Simulation summary

formula; symmetry; system; theory; remark; result
monoclinic HfO2; P21/c; vacancy of Hf, charge +1, spin 1/2, about C1 symmetry, nucleus: O with 3 Hf at 2.08 to 2.19 Å and 1 O at 2.19 Å, 2.19 Å from the atom with the most spin; PBEsol on HSE06 geometries; "a lower, rearranged state exists; the state is in doubt"; "isotropic ¹⁷O hyperfine constant A_iso -37.6 MHz; oxygen-17 anisotropic hyperfine constant b, defined by A∥ = a + 2b -44.9 MHz; eQV_zz/h at the ¹⁷O nucleus -4.72 MHz; local spin population from Voronoi analysis 0.291 electrons"
corundum (Al2O3); -; V_Al-C_Al, charge -1, spin 1/2, about C1 symmetry, nucleus: O with 3 Al at 1.87 to 1.94 Å, with the most spin; DD-PBE0 on HSE06 geometries; -; "isotropic ¹⁷O hyperfine constant A_iso -58.6 MHz; oxygen-17 anisotropic hyperfine constant b, defined by A∥ = a + 2b -127 MHz; eQV_zz/h at the ¹⁷O nucleus -14.0 MHz; local spin population from Voronoi analysis 0.825 electrons"
α-quartz SiO2; -; Y_Si, charge 0, spin 1/2, about C1 symmetry, nucleus: O with 2 Si at 1.60 to 1.61 Å, 2.6 Å from the atom with the most spin; DD-PBE0 on HSE06 geometries; -; "isotropic ¹⁷O hyperfine constant A_iso -3.97 MHz; oxygen-17 anisotropic hyperfine constant b, defined by A∥ = a + 2b -6.85 MHz; eQV_zz/h at the ¹⁷O nucleus -5.44 MHz; local spin population from Voronoi analysis 0.033 electrons"
wurtzite ZnO; P63mc; V_O-V_O, charge +1, spin 1/2, about C1 symmetry, nucleus: O with 4 Zn at 1.93 to 2.01 Å, 3.22 Å from the atom with the most spin; DFT-HSE06; this charge is never the stable one; "isotropic ¹⁷O hyperfine constant A_iso -20.3 MHz; oxygen-17 anisotropic hyperfine constant b, defined by A∥ = a + 2b -4.21 MHz; eQV_zz/h at the ¹⁷O nucleus -0.80 MHz; quadrupole asymmetry parameter 0.05; local spin population from Voronoi analysis 0.027 electrons; net s-electron spin within the atom's projector augmented-wave sphere 0.002 electrons"
B1 MgO; -; V_O-V_Mg, charge -1, spin 1/2, about C4v symmetry, nucleus: O with 6 Mg at 2.09 to 2.13 Å, 3.66 Å from the atom with the most spin, mean of 4 alike; r2SCAN on HSE06 geometries; in a test radical the isotropic part was over 25% off the all-electron value; "isotropic ¹⁷O hyperfine constant A_iso -17.3 MHz; oxygen-17 anisotropic hyperfine constant b, defined by A∥ = a + 2b -3.04 MHz"
monoclinic ZrO2; P21/c; interstitial O next to interstitial O, charge +1, spin 1/2, about C1 symmetry, nucleus: O with 1 O at 1.45 Å and 3 Zr at 2.14 to 2.37 Å, part of the defect, 3.83 Å from the atom with the most spin; DFT-HSE06; -; "isotropic ¹⁷O hyperfine constant A_iso 0.63 MHz; oxygen-17 anisotropic hyperfine constant b, defined by A∥ = a + 2b -0.16 MHz; eQV_zz/h at the ¹⁷O nucleus -17.4 MHz; quadrupole asymmetry parameter 0.20; local spin population from Voronoi analysis -0.001 electrons; p-projected spin magnetization within the atom's PAW sphere -0.001 electrons"
cubic Y2O3; -; V_O-V_O, charge +1, spin 1/2, about C2 symmetry, nucleus: O with 4 Y at 2.23 to 2.34 Å, 4.68 Å from the atom with the most spin, mean of 2 alike; r2SCAN on HSE06 geometries; in a test radical the isotropic part was over 25% off the all-electron value; "isotropic ¹⁷O hyperfine constant A_iso 6.21 MHz; oxygen-17 anisotropic hyperfine constant b, defined by A∥ = a + 2b 1.04 MHz"
ZnGaInO4; P2/m; Co_Ga, Ga and Zn ordered in rows, charge +1, spin 3/2, about Cs symmetry, nucleus: O with 1 Co at 1.86 Å, 2 Zn at 2.01 Å and 1 Ga at 2.16 Å, 1.86 Å from the atom with the most spin; r2SCAN on HSE06 geometries; "the ground state is unsure; in a test radical the isotropic part was over 25% off the all-electron value"; "isotropic ¹⁷O hyperfine constant A_iso -19.6 MHz; oxygen-17 anisotropic hyperfine constant b, defined by A∥ = a + 2b 5.08 MHz"
rutile TiO2; P42/mnm; V_Ti-V_O, charge -1, spin 1/2, about C1 symmetry, nucleus: O with 3 Ti at 1.89 to 2.07 Å, 2.84 Å from the atom with the most spin; PBEsol on HSE06 geometries; this charge is never the stable one; "isotropic ¹⁷O hyperfine constant A_iso -2.49 MHz; oxygen-17 anisotropic hyperfine constant b, defined by A∥ = a + 2b -4.97 MHz; eQV_zz/h at the ¹⁷O nucleus 1.27 MHz; local spin population from Voronoi analysis 0.030 electrons"
Si2N2O; Cmc21; vacancy of N next to interstitial H, charge +1, spin 1/2, about C1 symmetry, nucleus: O with 2 Si at 1.59 to 1.64 Å, 4.62 Å from the atom with the most spin; PBEsol on HSE06 geometries; this charge is never the stable one; "isotropic ¹⁷O hyperfine constant A_iso -14.5 MHz; oxygen-17 anisotropic hyperfine constant b, defined by A∥ = a + 2b -6.31 MHz; eQV_zz/h at the ¹⁷O nucleus -4.67 MHz; local spin population from Voronoi analysis 0.037 electrons"
HfZrO4; Pc; interstitial O next to interstitial O, polar orthorhombic phase, Hf and Zr in alternate (001) planes, charge +1, spin 1/2, about C1 symmetry, nucleus: O with 1 O at 1.32 Å, 1 Zr at 2.18 Å and 1 Hf at 2.19 Å, part of the defect and with the most spin; DFT-HSE06; this charge is never the stable one; "isotropic ¹⁷O hyperfine constant A_iso -47.6 MHz; oxygen-17 anisotropic hyperfine constant b, defined by A∥ = a + 2b -94.2 MHz; local spin population from Voronoi analysis 0.519 electrons; net s-electron spin within the atom's projector augmented-wave sphere 0.009 electrons; p-projected spin magnetization within the atom's PAW sphere 0.451 electrons"
bixbyite In2O3; -; O_i-H_i, charge 0, spin 1/2, about C1 symmetry, nucleus: O with 4 In at 2.16 to 2.22 Å, 2.52 Å from the atom with the most spin; DFT-HSE06; this charge is never the stable one; "isotropic ¹⁷O hyperfine constant A_iso -23.2 MHz; oxygen-17 anisotropic hyperfine constant b, defined by A∥ = a + 2b -16.4 MHz; eQV_zz/h at the ¹⁷O nucleus -1.10 MHz; quadrupole asymmetry parameter 0.67; local spin population from Voronoi analysis 0.092 electrons; net s-electron spin within the atom's projector augmented-wave sphere 0.004 electrons"